r²SCAN, calibrated gives BiRu2O6 (P-31m) (element: Ru) a chemical isomer shift δ for ⁹⁹Ru of -0.15 mm/s.